First-principles data

According to r²SCAN, Au2CdSiSe3Te [Cm] has a reciprocal of the direction-averaged inverse hole effective mass of 0.477 m_e.